| Compound | Space group | Functional | Result |
|---|---|---|---|
| Rb₂CdGeTe₄ | I4̄2m | r²SCAN+rVV10 | electric field gradient Vzz at Ge -0.82 ×10²¹ V/m²; (Vxx − Vyy)/Vzz at the Ge site 0.00; Ge quadrupolar coupling constant CQ (absolute value) 3.89 MHz; max. NQR freq. (Ge) 0.649 MHz; electric field gradient Vzz at Te 51.8 ×10²¹ V/m²; (Vxx − Vyy)/Vzz at the Te site 0.61 |
| ZrHg₂In | P4/mmm | DFT-r2SCAN | electric field gradient Vzz at Zr 0.32 ×10²¹ V/m²; (Vxx − Vyy)/Vzz at the Zr site 0.00; Zr quadrupolar coupling constant CQ (absolute value) 1.35 MHz; max. NQR freq. (Zr) 0.404 MHz; electric field gradient Vzz at In 18.2 ×10²¹ V/m²; (Vxx − Vyy)/Vzz at the In site 0.00 |
| LiEuPSe4 | Ama2 | r²SCAN+rVV10 | electric field gradient Vzz at Li -0.094 ×10²¹ V/m²; (Vxx − Vyy)/Vzz at the Li site 0.48; Li quadrupolar coupling constant CQ (absolute value) 0.091 MHz; max. NQR freq. (Li) 0.047 MHz; electric field gradient Vzz at Eu -10.9 ×10²¹ V/m²; (Vxx − Vyy)/Vzz at the Eu site 0.14 |
| Y₂MnTe₄ | Fd3̄m | r²SCAN+rVV10 | electric field gradient Vzz at Te 11.6 ×10²¹ V/m²; (Vxx − Vyy)/Vzz at the Te site 0.00 |
| Hf3Rh2PdGaAl2 | Amm2 | DFT-r2SCAN | electric field gradient Vzz at Ga 5.26 ×10²¹ V/m²; (Vxx − Vyy)/Vzz at the Ga site 0.51; Ga quadrupolar coupling constant CQ (absolute value) 21.8 MHz; max. NQR freq. (Ga) 11.3 MHz; electric field gradient Vzz at Al 1.40 ×10²¹ V/m²; (Vxx − Vyy)/Vzz at the Al site 0.47 |
| stannite-type Cu₂FeGeSe₄ | - | DFT-r2SCAN | electric field gradient Vzz at Cu -1.00 ×10²¹ V/m²; (Vxx − Vyy)/Vzz at the Cu site 0.06; Cu quadrupolar coupling constant CQ (absolute value) 5.29 MHz; max. NQR freq. (Cu) 2.65 MHz; electric field gradient Vzz at Fe -11.2 ×10²¹ V/m²; (Vxx − Vyy)/Vzz at the Fe site 0.03 |
| KPb₂AcCl₈ | Pmmm | r²SCAN+rVV10 | electric field gradient Vzz at Ac 5.13 ×10²¹ V/m²; (Vxx − Vyy)/Vzz at the Ac site 0.44 |
| Ag₂CdSiSe₄ | I4̄2m | r²SCAN+rVV10 | electric field gradient Vzz at Ag -4.15 ×10²¹ V/m²; (Vxx − Vyy)/Vzz at the Ag site 0.00; electric field gradient Vzz at Cd 7.82 ×10²¹ V/m²; (Vxx − Vyy)/Vzz at the Cd site 0.00; electric field gradient Vzz at Si -0.025 ×10²¹ V/m²; (Vxx − Vyy)/Vzz at the Si site 0.00 |
| C₁₈H₂₆CuN₄O₄ | P1̄ | r²SCAN+rVV10 | electric field gradient Vzz at Cu -6.23 ×10²¹ V/m²; (Vxx − Vyy)/Vzz at the Cu site 0.37; Cu quadrupolar coupling constant CQ (absolute value) 33.1 MHz; max. NQR freq. (Cu) 17.0 MHz |
| Bi2GeS4 | Pnma | r²SCAN+rVV10 | electric field gradient Vzz at Ge -11.6 ×10²¹ V/m²; (Vxx − Vyy)/Vzz at the Ge site 0.04; Ge quadrupolar coupling constant CQ (absolute value) 54.9 MHz; max. NQR freq. (Ge) 9.14 MHz |
| AcNiTcO₆ | P312 | r²SCAN+U | electric field gradient Vzz at Tc 0.068 ×10²¹ V/m²; (Vxx − Vyy)/Vzz at the Tc site 0.00; Tc quadrupolar coupling constant CQ (absolute value) 0.212 MHz; max. NQR freq. (Tc) 0.035 MHz; electric field gradient Vzz at O 2.91 ×10²¹ V/m²; (Vxx − Vyy)/Vzz at the O site 0.37 |
| ScZrCoGe₂ | C2/m | DFT-r2SCAN | electric field gradient Vzz at Sc -0.74 ×10²¹ V/m²; (Vxx − Vyy)/Vzz at the Sc site 0.36; Sc quadrupolar coupling constant CQ (absolute value) 3.95 MHz; max. NQR freq. (Sc) 0.836 MHz; electric field gradient Vzz at Zr 4.93 ×10²¹ V/m²; (Vxx − Vyy)/Vzz at the Zr site 0.76 |